Computed values

Within r2SCAN+rVV10, a surface O atom (bonded to 3 Mo, and to Si of the adsorbate; 0.2 Å above the adsorbate-free surface's top heavy atom) beside reacted SiH2(NHtBu)2 (split into C8H21N2Si (on O) and H (on Mo)) on Mo(110), with half a layer of O in threefold hollows (2×1) (coverage 0.55 per nm²) (remark: other products may be lower) is found to have a shortest O-Mo bond distance of 2.11 Å, a d_max(O–Mo) of 2.24 Å and an O–Si bond length to the adsorbate of 1.68 Å.